Formula	Space group	System	Functional	Remark	Result
cristobalite-like GeSe2	I-42d	Co on the Ge site	r²SCAN+rVV10 with HSE06 band edges	less sure for a partly filled d or f shell; this method missed its lab check	transition level above valence band (+1/0) 0.23 eV; transition level below conduction band (+1/0) 2.15 eV; transition level above valence band (0/-1) 0.81 eV; transition level below conduction band (0/-1) 1.56 eV; transition level above valence band (-1/-2) 1.50 eV; transition level below conduction band (-1/-2) 0.87 eV
dissociation of adsorbed Si2H6 into SiH3SiH2* and H* on Si-terminated Mo3Si(110) bearing 3.7 N(CH3)2 per nm²	-	1.35 nm² cell	harmonic transition-state theory on RPBE//rev-vdW-DF2	the layer rearranges into a higher form than its reference, and a lower one may exist; an adsorbate has partly split; the saddle has no imaginary mode on a rigid slab; the search may have missed a lower arrangement of the layer	log10 of the backward rate constant in s⁻¹ (300 °C, per site at unit coverages) 9.4
the reaction ZrF4* + AlI2* → AlFI2* + ZrF3* on Al-terminated D023-ZrAl3(110)	-	-	r²SCAN+rVV10//rev-vdW-DF2	this method puts whole depositions too far uphill	reaction energy (each species adsorbed separately) 0.52 eV
VSi2	P6_222	interstitial C atom next to a missing vanadium atom, in a hole beside the vacant site	RPBE	not checked against measurements	formation energy relative to that of off-center C on V's site -0.67 eV; formation energy relative to that of C's most stable site (extreme V-rich limit, where a native defect costs no energy) 2.81 eV; formation energy relative to that of C's most stable site (extreme Si-rich limit, where a native defect costs no energy) 0.00 eV; formation energy relative to that of C's most stable site (chemical potentials midway between their two extremes) 0.78 eV